compound & space group & functional & result \\
\hline
Ca1 Cu1 In5 & P4/mmm, No. 123 & DFT (r2SCAN) & compression modulus 52 GPa \\
Mn5 O12 V4 & C2/c, No. 15 & r²SCAN+U, with HSE06's ε∞ & ω_max(Γ) with LO–TO splitting 723 cm-1; birefringence in the static limit 0.841 \\